{"compound": "monoclinic In2F3 (010)", "space_group": "C2/m", "system": "8.6-Å-thick slab", "method": "r2SCAN", "surface energy [J m-2]": 0.3}